Formula, Space group, System, Theory, Surface energy [J m-2]
Ga2AlPAs2, Imm2, "(010) facet, 7.9 Å film", PET-OMat-S (machine-learned potential), 0.65
Y2ScCu3, P4/mmm, "(110) facet, 9.5 Å film", r²SCAN, 1.20
monoclinic fergusonite LuNbO4, -, "(110) facet, 9.3 Å film", HSE, 1.12
Al6AsSb5, C2, "(100) surface, 6.4 Å film", r²SCAN, 0.69